Formula; Space group; Case; Theory; Result
In3S4; Fd-3m; (111) surface; r2SCAN+rVV10; ionisation energy 5.53 eV
TiTe5; Cmcm, No. 63; -; r2SCAN+D4; "shear modulus of elasticity 11 GPa; Young's modulus 28 GPa"
WAl4; Cm, No. 8; -; DFT-r2SCAN; magnetization M 0.00 Bohr magnetons per atom
Ta2Nb2Re3; I4/mmm, No. 139; -; DFT-PBEsol; "shear modulus of elasticity 136 GPa; Young's modulus 352 GPa"
NaNi4O5; P-1, No. 2; -; DFT-r2SCAN; magnetization M 0.00 Bohr magnetons per atom
SnNb2Te4; P21/c, No. 14; -; r2SCAN+rVV10; magnetization M 0.00 Bohr magnetons per atom
Li3LuAt6; C2/m, No. 12; -; DD-r2SCANH with spin-orbit coupling; computed energy gap 3.48 eV
ZnBe3Te4; P-43m, No. 215; -; r2SCAN+rVV10; E_f -0.46 eV per atom
LuScTe2; P-3m1, No. 164; -; G₀W₀@r2SCAN; "G0W0 quasiparticle lifetime of electrons 2 eV above the Fermi level 2.1 fs; electron IMFP at 2 eV (G0W0) 0.8 nm; electron IMFP at 5 eV (G0W0) 0.5 nm"
ZrTe; P-6m2; (11-20) surface; r2SCAN+rVV10; E_surf 1.34 J m⁻²
NaGaGeAs2; R3m; -; r2SCAN+rVV10; magnetization M 0.00 Bohr magnetons per atom
Na3NdCl6; R3, No. 146; -; r2SCAN+rVV10; bulk elastic modulus 25 GPa
InTi2O5; C2/m, No. 12; -; DFT-r2SCAN; cell volume per atom 12.6 Å^3/atom
Ac2Ti2O7; Cmc21, No. 36; -; r2SCAN with the gap of HSE06, with independent particles; "Im(ñ) of the film at 193 nm 1.19; film RI at 193 nm 2.26"
Ca3Sc2S5; R-3m, No. 166; -; DFT-r2SCAN; ΔR between polarizations at 555 nm 15 points
Ni2Ir2Cu; C2/m, No. 12; -; r2SCAN+rVV10; "Ep,mid/Ep,max of the three principal plasma energies 0.97; solar absorptivity of a planar surface 29 %; T_vis (daylight, 10 nm thick film) 10 %; plasmonic FOM (−Re ε/Im ε) at 633 nm 0.27; spectral reflectance at 633 nm 70 %; ΔR between polarizations at 633 nm 6 points"
YPdGeSi; Cmcm, No. 63; -; r2SCAN+rVV10; "transport spin polarization (negative if minority spins dominate) 0.00 %; r.m.s. velocity on the Fermi surface 7.39 10⁵ m/s; minimum plasma energy ħω_p over all directions 2.65 eV; resistivity–mean free path product 16.9 10⁻¹⁶ Ω m²; resistivity × electron MFP, best axis 12.7 10⁻¹⁶ Ω m²; ρ0λ along the worst transport axis 47.9 10⁻¹⁶ Ω m²"
CsRb2TlRe4Te10; R3; -; r2SCAN+rVV10; bulk elastic modulus 18 GPa
TiNbN2; R-3m, No. 166; -; the RPA on the rivals' mixture (on r2SCAN's orbitals); E_RPA(compound) − E_RPA(competing phases) 58 meV per atom
Be2Ge5N8; P21/m, No. 11; -; DFT-PBEsol; "shear modulus of elasticity 106 GPa; Young's modulus 260 GPa"
O3-NaCoO2; R-3m, No. 166; -; DFT-HSE06; computed energy gap 4.11 eV
(0001)-oriented GaSiPN4 surface; R-3, No. 148; -; DFT-r2SCAN; E_surf 2.39 J m⁻²
BaMg(TeO3)2; R-3, No. 148; -; DFT-r2SCAN; "volumetric mass density 5.13 g cm⁻³; energy above the lowest-energy combination of other phases 271 meV per atom; cohesion energy 4.27 eV per atom"
Sc3CS2; C2/m, No. 12; -; DFT-r2SCAN; "shear modulus of elasticity 89 GPa; Young's modulus 213 GPa"